Compound & Case & Theory & Remark & Result \\
\hline
W-O bond-breaking step in wet etching of WO$_3$ (modeled by the WO$_2$(OH)-OWO$_2$OH cluster) by liquid water & microsolvated by 4 additional waters, hydrolysis in pure water & ωB97M-V/C-PCM//B3LYP-D4 & this method missed its lab check; the metal has fewer neighbors than in many solids, so may react far more easily than its film; the metal may hold too few waters; ωB97M-V's barriers on metals are below measured ones; forms with a further bridge, which can be much lower, were left out & Gibbs energy barrier at 25 °C (largest rise from the reactants or any minimum reached first) 45.7 kJ/mol; log10 of the Eyring rate per bond in s⁻¹ (25 °C, in pure water) 4.8 \\
the aqueous cleavage of the Si-H bond of SiH2(NH2)-H (a cluster model of hydrogen-rich nitride or polysilazane) by water & 3 further explicit waters, in pure water, associative path & r2SCAN-D4/SMD//B3LYP-D4 & this method missed its lab check; probably overstates the barrier, as another protonated group would leave first & Gibbs energy barrier at 25 °C (largest rise from the reactants or any minimum reached first) 78.5 kJ/mol; log10 of the Eyring rate per bond in s⁻¹ (25 °C, in pure water) -1.0 \\
the aqueous cleavage of the Ge-Si bond of GeH(SiH3)2-SiH3 (a cluster model of SiGe) by water (helped by NH3) & 3 further explicit waters, etchant at 1 mol/L, an alternative to the lowest path found, direct path with no adduct & ωB97M-V/C-PCM//B3LYP-D4 & this method missed its lab check; ωB97M-V's barriers for Ge and SiGe are far above those from measured etch rates & Gibbs energy barrier at 25 °C (largest rise from the reactants or any minimum reached first) 191.9 kJ/mol \\
the aqueous cleavage of the Ge-O bond of Ge(OH)3-OGe(OH)3 (a cluster model of GeO2) by F⁻ & 6 further explicit waters, etchant at 1 mol/L, an alternative to the lowest path found, associative path & ωB97M-V/C-PCM//B3LYP-D4 & this method missed its lab check & Gibbs energy barrier at 25 °C (largest rise from the reactants or any minimum reached first) 68.8 kJ/mol \\
Ti(OH)$_3$-NH$_2$ + HO$_2$⁻ in water, Ti-N cleavage with the O-O bond of HO$_2$⁻ preserved (cluster model of the oxidized surface of a nitride of Ti) & 3 additional explicit water molecules, 1 M etchant, pathway in which the metal first binds the incoming group & ωB97M-V/C-PCM//B3LYP-D4 & this method missed its lab check; the metal has fewer neighbors than in many solids, so may react far more easily than its film; the metal may hold too few waters; ωB97M-V's barriers on metals are below measured ones & Gibbs energy barrier at 25 °C (largest rise from the reactants or any minimum reached first) 26.2 kJ/mol; log10 of the Eyring rate per bond in s⁻¹ (25 °C, 1 mol/L of etchant) 8.2 \\
aqueous cleavage of the Si-O bond of Si(OSiH3)2(O⁻)-OSiH3 (a cluster model of SiO2 in an alkali) by HF & 3 extra explicit H2O, [etchant] = 1 M, associative pathway & LC-ωPBE-D3(BJ)/SMD//B3LYP-D4 & this method missed its lab check & Gibbs energy barrier at 25 °C (largest rise from the reactants or any minimum reached first) 57.1 kJ/mol; log10 of the Eyring rate per bond in s⁻¹ (25 °C, 1 mol/L of etchant) 2.8 \\
wet-etch step in which aqueous OH⁻ breaks the Si-H bond of the silicon model cluster Si(SiH$_3$)$_3$-H & extra explicit waters: 6, etchant: 1 M, mechanism: associative, path: alternative to the lowest found & PBE0-D3(BJ)/SMD//B3LYP-D4 & this method missed its lab check & Gibbs energy barrier at 25 °C (largest rise from the reactants or any minimum reached first) 80.0 kJ/mol \\
HCl-mediated W–O bond scission in the WO$_3$ model cluster WO$_2$(OH)-OWO$_2$OH in water & 3 additional explicit water molecules, 1 M preassociated etchant, incoming ligand binds to the metal first & PBE0-D3(BJ)/SMD//B3LYP-D4 & this method missed its lab check; the metal has fewer neighbors than in many solids, so may react far more easily than its film; the metal may hold too few waters; ωB97M-V's barriers on metals are below measured ones; forms with a further bridge, which can be much lower, were left out & Gibbs energy barrier at 25 °C (largest rise from the reactants or any minimum reached first) 43.6 kJ/mol \\
reaction in water in which H$_2$O$_2$, acting with the H$_3$O⁺ cation, oxidizes the In–As bond of In(OH)$_2$(H$_2$O)-AsH$_2$ (a molecular model of InAs) & 3 further explicit waters, etchant at 1 mol/L, its parts already together, a second alternative to the lowest path found, multistep oxidation & ωB97M-V/SMD//B3LYP-D4 & this method missed its lab check; probably too high, as this functional overestimates saddles with a long O-O bond; the metal has fewer neighbors than in many solids, so may react far more easily than its film; the metal may hold too few waters; ωB97M-V's barriers on metals are below measured ones & Gibbs energy barrier at 25 °C (largest rise from the reactants or any minimum reached first) 119.0 kJ/mol \\
the aqueous cleavage of the Si-Ge bond of SiH(OH)2-GeH3 (a cluster model of SiGe) by water (helped by H3PO4) & 3 further explicit waters, etchant at 1 mol/L, an alternative to the lowest path found, associative path & PBE0-D3(BJ)/SMD//B3LYP-D4 & this method missed its lab check; ωB97M-V's barriers for Ge and SiGe are far above those from measured etch rates & Gibbs energy barrier at 25 °C (largest rise from the reactants or any minimum reached first) 83.3 kJ/mol \\
Si-Ge bond-breaking step in wet etching of SiGe (modeled by the Si(GeH$_3$)(OH)$_2$-GeH$_3$ cluster) by liquid water & direct reaction in pure water with no adduct, 2 more waters included explicitly, alternative to the lowest route found & ωB97M-V/SMD//B3LYP-D4 & this method missed its lab check; ωB97M-V's barriers for Ge and SiGe are far above those from measured etch rates & Gibbs energy barrier at 25 °C (largest rise from the reactants or any minimum reached first) 84.3 kJ/mol \\
Si-Si scission by HF(aq) (Si model cluster: SiF$_3$-SiH(SiH$_3$)$_2$) & extra explicit waters: 3, etchant: 1 M, mechanism: associative, path: alternative to the lowest found & LC-ωPBE-D3(BJ)/SMD//B3LYP-D4 & this method missed its lab check & Gibbs energy barrier at 25 °C (largest rise from the reactants or any minimum reached first) 108.0 kJ/mol \\
the aqueous cleavage of the Ge-O bond of Ge(GeH3)(OH)2-OGeH3 (a cluster model of germanium's native oxide) by HF with H3O⁺ & 3 further explicit waters, etchant at 1 mol/L, its parts already together, an alternative to the lowest path found, associative path & r2SCAN-D4/SMD//B3LYP-D4 & this method missed its lab check & Gibbs energy barrier at 25 °C (largest rise from the reactants or any minimum reached first) 22.6 kJ/mol \\
aqueous wet-etch step in which HF breaks the Si-Br bond of Si(SiH$_3$)$_3$-Br (a cluster model for silicon previously etched with a halogen) & 6 extra explicit H2O, [etchant] = 1 M, associative pathway & LC-ωPBE-D3(BJ)/SMD//B3LYP-D4 & this method missed its lab check; rough, as its top isn't a saddle & Gibbs energy barrier at 25 °C (largest rise from the reactants or any minimum reached first) 34.8 kJ/mol; log10 of the Eyring rate per bond in s⁻¹ (25 °C, 1 mol/L of etchant) 6.7 \\
aqueous etch step in which water, assisted by H$_3$PO$_4$, cleaves the Si-Si bond of the Si cluster model Si(SiH$_3$)$_2$F-SiH$_3$ & extra explicit waters: 3, etchant: 1 M, mechanism: associative, path: alternative to the lowest found & ωB97M-V/SMD//B3LYP-D4 & this method missed its lab check & Gibbs energy barrier at 25 °C (largest rise from the reactants or any minimum reached first) 118.8 kJ/mol \\
Si–O scission by H$_2$PO$_4$⁻(aq) at the Si(OH)$_2$-O linkage of the ring cluster Si(OH)$_2$O(SiH$_2$O) representing strained SiO$_2$ & 3 extra explicit H2O, [etchant] = 1 M, associative pathway & r2SCAN-D4/SMD//B3LYP-D4 & this method missed its lab check & Gibbs energy barrier at 25 °C (largest rise from the reactants or any minimum reached first) 9.4 kJ/mol; log10 of the Eyring rate per bond in s⁻¹ (25 °C, 1 mol/L of etchant) 11.1 \\
Ti–N bond-breaking step in wet etching of surface-oxidized titanium nitride by aqueous HF with H$_3$O⁺ (TiF$_3$-NHTi(OH)$_3$ cluster) & +3 explicit H2O, 1 M etchant in already associated form, alternative to the lowest route found, entering ligand binds the metal first & ωB97M-V/C-PCM//B3LYP-D4 & this method missed its lab check; the metal has fewer neighbors than in many solids, so may react far more easily than its film; the metal may hold too few waters; ωB97M-V's barriers on metals are below measured ones; forms with a further bridge, which can be much lower, were left out & Gibbs energy barrier at 25 °C (largest rise from the reactants or any minimum reached first) 34.7 kJ/mol \\
H$_3$O⁺-promoted acid hydrolysis of the Si–N bond at the Si(NH$_2$)$_2$-NH unit of the silicon nitride model ring Si(NH$_2$)$_2$NH(SiH$_2$NH)$_3$ in water & 3 extra explicit H2O, [etchant] = 1 M, associative pathway & r2SCAN-D4/SMD//B3LYP-D4 & this method missed its lab check; probably overstates the barrier, as another protonated group would leave first; ωB97M-V's Si-N barriers are far below those from measured etch rates & Gibbs energy barrier at 25 °C (largest rise from the reactants or any minimum reached first, even off the path) 64.1 kJ/mol; log10 of the Eyring rate per bond in s⁻¹ (25 °C, 1 mol/L of etchant) 1.6 \\
the aqueous cleavage of the Si-N bond of SiF3-N(SiH3)2 (a cluster model of silicon nitride) by H2O2 (keeping its O-O bond) & 3 further explicit waters, etchant at 1 mol/L, associative path & ωB97M-V/C-PCM//B3LYP-D4 & this method missed its lab check; ωB97M-V's Si-N barriers are far below those from measured etch rates & Gibbs energy barrier at 25 °C (largest rise from the reactants or any minimum reached first) 68.0 kJ/mol; log10 of the Eyring rate per bond in s⁻¹ (25 °C, 1 mol/L of etchant) 0.9 \\
Si-Si scission by HF(aq) (Si model cluster: SiH$_2$(SiH$_3$)-SiH$_3$) & 4 additional explicit water molecules, 1 M etchant, direct pathway without adduct formation & PBE0-D3(BJ)/SMD//B3LYP-D4 & this method missed its lab check & Gibbs energy barrier at 25 °C (largest rise from the reactants or any minimum reached first) 112.5 kJ/mol; log10 of the Eyring rate per bond in s⁻¹ (25 °C, 1 mol/L of etchant) -6.9 \\
Si nitride Si-N bond cleavage by H$_2$F$_3$⁻ (Si(NH$_2$)(OH)$_2$-N(SiH$_3$)$_2$ cluster, aqueous phase) & extra explicit waters: 3, etchant: 1 M, mechanism: associative, path: alternative to the lowest found & ωB97M-V/C-PCM//B3LYP-D4 & this method missed its lab check; ωB97M-V's Si-N barriers are far below those from measured etch rates & Gibbs energy barrier at 25 °C (largest rise from the reactants or any minimum reached first) 33.0 kJ/mol \\
Si–N bond cleavage in Si(NHSiH$_3$)$_2$(NH$_2$)-NH$_2$ (a silicon nitride cluster model) by HF$_2$⁻ with NH$_4$⁺ in aqueous solution & associative route in 1 M pre-associated etchant with 3 extra explicit solvent waters, an alternative to the lowest-lying route located & r2SCAN-D4/SMD//B3LYP-D4 & this method missed its lab check; ωB97M-V's Si-N barriers are far below those from measured etch rates & Gibbs energy barrier at 25 °C (largest rise from the reactants or any minimum reached first) 29.3 kJ/mol \\
Hf–O cleavage reaction HfF$_3$–OSi(OH)$_3$ + HF + H$_3$O⁺ in water (hafnium silicate cluster model) & 3 further explicit waters, etchant at 1 mol/L, its parts already together, a second alternative to the lowest path found, a path on which the metal first binds the new group & PBE0-D3(BJ)/SMD//B3LYP-D4 & this method missed its lab check; the metal has fewer neighbors than in many solids, so may react far more easily than its film; the metal may hold too few waters; ωB97M-V's barriers on metals are below measured ones; forms with a further bridge, which can be much lower, were left out & Gibbs energy barrier at 25 °C (largest rise from the reactants or any minimum reached first) 45.7 kJ/mol \\
aqueous cleavage of the In-O bond of In(OH)$_2$(H$_2$O)-OZn(OH)(H$_2$O)$_2$ (a cluster model of an oxide of In, Ga, Zn or Sn, such as IGZO or ITO) by HF & 3 additional explicit water molecules, 1 M etchant, pathway in which the metal first binds the incoming group & ωB97M-V/C-PCM//B3LYP-D4 & this method missed its lab check; the metal has fewer neighbors than in many solids, so may react far more easily than its film; the metal may hold too few waters; ωB97M-V's barriers on metals are below measured ones; forms with a further bridge, which can be much lower, were left out & Gibbs energy barrier at 25 °C (largest rise from the reactants or any minimum reached first) 26.8 kJ/mol; log10 of the Eyring rate per bond in s⁻¹ (25 °C, 1 mol/L of etchant) 8.1 \\
HO$_2$⁻-induced Si–N scission in Si(CH$_3$)(NH$_2$)$_2$-NHSiH$_3$ (a cluster mimicking SiCN) in aqueous medium via a pathway that preserves the reagent's O–O bond & extra explicit waters: 3, etchant: 1 M, mechanism: associative, path: alternative to the lowest found & r2SCAN-D4/SMD//B3LYP-D4 & this method missed its lab check; ωB97M-V's Si-N barriers are far below those from measured etch rates & Gibbs energy barrier at 25 °C (largest rise from the reactants or any minimum reached first) 49.0 kJ/mol \\
the aqueous cleavage of the Si-Si bond of Si(OH)3-SiH2CH3 (a cluster model of carbon-doped silicon) by F⁻ & 3 further explicit waters, etchant at 1 mol/L, associative path & r2SCAN-D4/SMD//B3LYP-D4 & this method missed its lab check & Gibbs energy barrier at 25 °C (largest rise from the reactants or any minimum reached first) 72.6 kJ/mol; log10 of the Eyring rate per bond in s⁻¹ (25 °C, 1 mol/L of etchant) 0.1 \\
aqueous Si(OSiH$_3$)F$_2$-OSiH$_3$ + OH⁻ reaction (Si–O cleavage, SiO$_2$ cluster model) & 4 extra explicit H2O, [etchant] = 1 M, associative pathway & ωB97M-V/SMD//B3LYP-D4 & this method missed its lab check & Gibbs energy barrier at 25 °C (largest rise from the reactants or any minimum reached first) 67.5 kJ/mol; log10 of the Eyring rate per bond in s⁻¹ (25 °C, 1 mol/L of etchant) 1.0 \\
cleavage of the Si–N bond in the cluster model Si(OSiH$_3$)$_2$(NH$_2$)–NHSiH$_3$ of silicon oxynitride by HF with HCl in water & 3 extra explicit H2O, [preassociated etchant] = 1 M, associative mechanism & PBE0-D3(BJ)/SMD//B3LYP-D4 & this method missed its lab check; probably overstates the barrier, as another protonated group would leave first; another path, with a much lower barrier, may be taken instead; ωB97M-V's Si-N barriers are far below those from measured etch rates & Gibbs energy barrier at 25 °C (largest rise from the reactants or any minimum reached first) 31.1 kJ/mol; log10 of the Eyring rate per bond in s⁻¹ (25 °C, 1 mol/L of preassociated etchant) 7.3 \\
aqueous cleavage of the Si-O bond of Si(OH)3-OSO2OH (a cluster model of SiO2 in sulfuric acid) by water (helped by NH3) & 3 extra explicit H2O, [etchant] = 1 M, associative pathway & LC-ωPBE-D3(BJ)/SMD//B3LYP-D4 & this method missed its lab check & Gibbs energy barrier at 25 °C (largest rise from the reactants or any minimum reached first) 32.6 kJ/mol; log10 of the Eyring rate per bond in s⁻¹ (25 °C, 1 mol/L of etchant) 7.1 \\
Si–Ge bond oxidation reaction between SiH$_2$(OH)-GeH$_3$ (cluster representation of SiGe) and the aqueous H$_2$O$_2$/NH$_3$ system & +3 explicit H2O, [preassociated etchant] = 1 M, stepwise oxidation & PBE0-D3(BJ)/SMD//B3LYP-D4 & this method missed its lab check; ωB97M-V's barriers for Ge and SiGe are far above those from measured etch rates & Gibbs energy barrier at 25 °C (largest rise from the reactants or any minimum reached first) 35.7 kJ/mol; log10 of the Eyring rate per bond in s⁻¹ (25 °C, 1 mol/L of preassociated etchant) 6.5 \\
aqueous-phase H$_3$PO$_4$ attack cleaving the B–O linkage of a B(OH)$_2$-OSi(OH)$_3$ cluster representing borosilicate glass & extra explicit waters: 6, etchant: 1 M, mechanism: associative, path: alternative to the lowest found & PBE0-D3(BJ)/SMD//B3LYP-D4 & this method missed its lab check & Gibbs energy barrier at 25 °C (largest rise from the reactants or any minimum reached first) 59.7 kJ/mol \\
the aqueous cleavage of the Sc-O bond of ScCl2(H2O)-OSc(OH)2(H2O) (a cluster model of Sc2O3) by F⁻ & 3 further explicit waters, etchant at 1 mol/L, an alternative to the lowest path found, a path on which the metal first binds the new group & PBE0-D3(BJ)/SMD//B3LYP-D4 & this method missed its lab check; the metal has fewer neighbors than in many solids, so may react far more easily than its film; the metal may hold too few waters; ωB97M-V's barriers on metals are below measured ones; forms with a further bridge, which can be much lower, were left out & Gibbs energy barrier at 25 °C (largest rise from the reactants or any minimum reached first) 48.3 kJ/mol \\